Computed values

Calculations on YNi₃Cu₂ (P6/mmm) with DFT-PBEsol yield a cell length a of 4.881 Å and a unit cell dimension c of 3.910 Å.
With DFT-r2SCAN, we obtain for Lu substituting for Hf in MnHfF6 (R-3) (1 in 4) (remark: doubtful: the cells may differ in a second way, such as a distortion that only some of them made, so their differences needn't come from the stated change) a cell length a of 5.725 Å, a unit cell dimension c of 14.14 Å and a ΔV/V (per-atom volumes) of -2.854 %.
With DFT-PBEsol, we obtain for Ge on the As site (GeAs) (site 1 of 2) in AsTeS₂ (P1) (on 1 of 8 sublattice sites) a cell length a of 4.351 Å, a unit-cell parameter b of 5.919 Å, a unit cell dimension c of 8.500 Å, an average bond length at the dopant site (3 nearest neighbors) of 2.375 Å and a ΔV/V (per-atom volumes) of -6.911 %.
With DFT-r2SCAN, we obtain for La₄Cu₂O (I4/mmm) a cell length a of 4.991 Å and a unit cell dimension c of 14.37 Å.
With DFT-r2SCAN, we obtain for Ga₄AlN₂P₃ (R3m) a cell length a of 3.600 Å, a unit cell dimension c of 44.20 Å, a mass density of 4.287 g/cc, an avg. NN distance rNN of 2.107 Å and a shortest interatomic contact of 1.880 Å.
With DFT-r2SCAN, we obtain for NbIr₂ (I4₁/amd) a cell length a of 3.900 Å, a unit cell dimension c of 24.11 Å, a mass density of 17.29 g/cc, an avg. NN distance rNN of 2.724 Å and a shortest interatomic contact of 2.706 Å.
With DFT-PBEsol, we obtain for Cu substituting for Co in CsCoCl3 (P63/mmc) (25% Cu) a cell length a of 7.111 Å, a unit cell dimension c of 5.814 Å, an average bond length at the dopant site (6 nearest neighbors) of 2.444 Å and a ΔV/V (per-atom volumes) of 0.332 %.
With DFT-r2SCAN, we obtain for Pt₄Cu₂Al₉ (P3m1) a cell length a of 4.207 Å and a unit cell dimension c of 15.26 Å.
With DFT-PBEsol, we obtain for MnBi2Te4 (P-1) (remark: not the ground state) a cell length a of 4.280 Å, a unit-cell parameter b of 7.310 Å and a unit cell dimension c of 14.54 Å.
Calculations on Sr2PdCu4Sb3 (C222) with DFT-r2SCAN yield a cell length a of 6.238 Å, a unit-cell parameter b of 6.261 Å and a unit cell dimension c of 10.76 Å.
With DFT-HSE06, we obtain for Ge substituting for P (site 1 of 2) in NaYP2O7 (P21) (1 in 8) a cell length a of 7.182 Å, a unit-cell parameter b of 5.346 Å, a unit cell dimension c of 8.799 Å, an average bond length at the dopant site (4 nearest neighbors) of 1.743 Å and a ΔV/V (per-atom volumes) of 1.253 %.
Calculations on NiTe₅ (P2/m) with DFT-r2SCAN yield a cell length a of 5.180 Å, a unit-cell parameter b of 4.010 Å, a unit cell dimension c of 8.344 Å, a mass density of 6.676 g/cc, an avg. NN distance rNN of 2.682 Å and a mean Ni–neighbor distance (6 nearest neighbors) of 2.623 Å.
With DFT-PBEsol, we obtain for S on the P site (SP) in PuP (Fm3̄m) (on 1 of 16 sublattice sites) a cell length a of 5.570 Å, an average bond length at the dopant site (6 nearest neighbors) of 2.783 Å and a ΔV/V (per-atom volumes) of -0.136 %.
With DFT-r2SCAN, we obtain for LiSbF₆ (R3̄) (remark: doubtful) a cell length a of 5.086 Å. Measurements on it find a = 5.18, c = 13.6 Å (rhombohedral, single crystal, single-crystal X-ray diffraction).
With DFT-r2SCAN, we obtain for Sr2MgRhO6 (I4/m) (remark: not the ground state) a cell length a of 5.530 Å, a unit cell dimension c of 7.949 Å, a mass density of 5.443 g/cc, an avg. NN distance rNN of 2.066 Å and a shortest interatomic contact of 1.915 Å.
Calculations on As substituting for Al in hcp Al (P63/mmc) (1 in 36) with DFT-r2SCAN yield a cell length a of 2.828 Å, a unit cell dimension c of 4.632 Å, an average bond length at the dopant site (12 nearest neighbors) of 2.849 Å and a ΔV/V (per-atom volumes) of 0.410 %.
With DFT-r2SCAN, we obtain for ScAsSe (Pnma) a cell length a of 6.941 Å, a unit-cell parameter b of 3.717 Å and a unit cell dimension c of 9.209 Å.
With DFT-r2SCAN, we obtain for Sn on the Ge site (SnGe) in D03 Fe₃Ge (on 1 of 8 sublattice sites) a cell length a of 5.792 Å, an average bond length at the dopant site (8 nearest neighbors) of 2.590 Å and a ΔV/V (per-atom volumes) of 2.068 %.
Calculations on Ge on the C site (GeC) in Si₅C (P4̄m2) (on 1 of 8 sublattice sites) with DFT-r2SCAN yield a cell length a of 3.633 Å, a unit cell dimension c of 15.37 Å, an average bond length at the dopant site (4 nearest neighbors) of 2.349 Å and a ΔV/V (per-atom volumes) of 3.025 %.
With rVV10, we obtain for N on the Se site (NSe) (site 2 of 4) in BiSb₃Se₄Te₂ (Cm) (on 1 of 12 sublattice sites) a cell length a of 7.305 Å, a unit-cell parameter b of 4.171 Å, a unit cell dimension c of 19.71 Å, an average bond length at the dopant site (3 nearest neighbors) of 2.178 Å and a ΔV/V (per-atom volumes) of -2.372 %.
Calculations on Zn on the Al site (ZnAl) in LaAl₂Ge₂ (P3̄m1) (on 1 of 12 sublattice sites) with DFT-r2SCAN yield a cell length a of 4.263 Å, a unit cell dimension c of 7.096 Å, an average bond length at the dopant site (4 nearest neighbors) of 2.577 Å and a ΔV/V (per-atom volumes) of -0.160 %.
Calculations on K on the Li site (KLi) (site 1 of 2) in Li₃IrO₄ (P1̄) (on 1 of 18 sublattice sites) with DFT-r2SCAN yield a cell length a of 3.113 Å, a unit-cell parameter b of 5.221 Å, a unit cell dimension c of 5.054 Å, an average bond length at the dopant site (6 nearest neighbors) of 2.414 Å and a ΔV/V (per-atom volumes) of 7.805 %.
Calculations on NaRaIrH6 (F-43m) with DFT-HSE06 yield a cell length a of 7.964 Å, a mass density of 5.881 g/cc, an avg. NN distance rNN of 1.931 Å and a shortest interatomic contact of 1.674 Å.
With DFT-r2SCAN, we obtain for K₂P₃ (Fddd) a cell length a of 8.341 Å, a unit-cell parameter b of 14.80 Å and a unit cell dimension c of 18.68 Å.